At the HSE06 ΔSCF on r²SCAN+rVV10 geometries level, a surface Zr atom (bonded to 7 O, and to O of the adsorbate; 1.2 Å below the adsorbate-free surface's top heavy atom) beside intact adsorbed dicobalt hexacarbonyl tert-butylacetylene on OH-terminated m-ZrO2(-111) (4.5 bridging OH nm⁻²) (surface concentration Γ = 0.75 nm⁻²) (remark: its lab check passed, but had no case like this; its calibration, in a metal, may not carry over; at best metastable, as a reacted form is lower; less sure, as electrons probably drifted into a level that the hole pulls down; less sure for a transition metal in a compound) shows a core-level Zr 3d5/2 binding energy (from the vacuum level of the adsorbate-free surface, calibrated to one measured line) of 186.67 eV.